- orthorhombic Nb2AuN in Cmcm, orthorhombic: DFT (r2SCAN) bulk modulus 216 GPa
- orthorhombic Sc3Ga4 in Immm, orthorhombic: DFT (r2SCAN) bulk modulus 83 GPa
- monoclinic ScAg2Au8 in C2/m, monoclinic: DFT (r2SCAN) bulk modulus 137 GPa
- tetragonal Cu2InAlS4 in I-4, tetragonal: DFT (r2SCAN) bulk modulus 80 GPa
- tetragonal CsNi(CN)2Cl in I4/mmm, tetragonal: DFT (r2SCAN) bulk modulus 36 GPa
- La2Ni16Al in R3m: DFT (r2SCAN) bulk modulus 154 GPa
- tetragonal La4As3Se in I4/mmm, tetragonal: r2SCAN+rVV10 bulk modulus 74 GPa
- FeRh4Zn2Ge in P4/mmm: DFT (r2SCAN) bulk modulus 213 GPa
- hexagonal ScMn6GaGe5 in P-6m2, hexagonal: DFT (r2SCAN) bulk modulus 131 GPa
- tetragonal BaInAlTe4 in P4/nbm, tetragonal: r2SCAN+rVV10 bulk modulus 24 GPa
- cubic MgPtGe in F-43m, cubic: DFT (r2SCAN) bulk modulus 110 GPa
- monoclinic Dy5(BO3)2F9 in C2/c, monoclinic: DFT (r2SCAN) bulk modulus 133 GPa
- tetragonal Ti2Al3 in P4/m, tetragonal: DFT (r2SCAN) bulk modulus 119 GPa
- orthorhombic BaSrCa2S4 in Imma, orthorhombic: r2SCAN+rVV10 bulk modulus 56 GPa
- Mg5NiPt6 in Immm: DFT (r2SCAN) bulk modulus 149 GPa
- cubic IrSbTe in P213, cubic: DFT (r2SCAN) bulk modulus 133 GPa